Computed values

Crystal, System, Functional, Remark, Result
"Si(100)-(2×1), with one H on each dimer atom", "C atom (in C5H6F3O2; bonded to H and 2 C) of reacted trifluoroacetylacetone (enol) (turned into C5H6F3O2 (with H from the slab, on Si)), coverage 0.85 per nm²", PBEsol ΔSCF on r2SCAN+rVV10 geometries, not checked against measurements; other products may be lower, core-level C 1s binding-energy shift (relative to C bonded to H and 2 C in gaseous Htfac) -2.05 eV
"dehydrated amorphous SiO₂ with strained, exposed Si sites and 1.4 free OH/nm²", "C atom (in CO2; bonded to 2 O, and to O of the surface) of reacted CO2 (inserted into a surface Si-O bond), at a coverage of 0.69/nm²", PBEsol ΔSCF on r2SCAN+rVV10 geometries, "not checked against measurements; one small patch, and a learned potential made the glass; the surface is metastable, as it has a lower form; other products may be lower; less sure, as electrons probably drifted into a level that the hole pulls down", XPS chemical shift of C 1s vs. C bonded to 2 O in CO₂(g) -1.22 eV
"Ir(111), with a quarter layer of O in fcc hollows (2×2)", "C atom (bonded to 3 H and C; 3.7 Å above the adsorbate-free surface's top heavy atom) of intact adsorbed Ru(EtCp)2, coverage 0.98 per nm²", r2SCAN ΔSCF on r2SCAN+rVV10 geometries, "not checked against measurements; partly dissociated, with a bond stretched by over 18%; the hole is probably overscreened in this small cell", "core-level C 1s binding-energy shift (relative to C bonded to 3 H and C in gaseous Ru(EtCp)2, after adding the adsorbate-free surface's work function) 0.79 eV; final-state (screening) part of the C 1s shift (relative to C bonded to 3 H and C in gaseous Ru(EtCp)2, after adding the adsorbate-free surface's work function) -1.02 eV"
amorphous HfO₂ surface at a coverage of 6.7 OH per nm², "C atom (bonded to 3 H and N; one of 6 alike) of intact adsorbed ZrCp(NMe2)3, at a coverage of 0.84/nm²", PBEsol ΔSCF on r2SCAN+rVV10 geometries, "not checked against measurements; one small patch, and a learned potential made the glass; a bond of the surface opens", C 1s CLS w.r.t. C coordinated to 3 H and 1 N in the free CpZr(NMe2)3 molecule -0.95 eV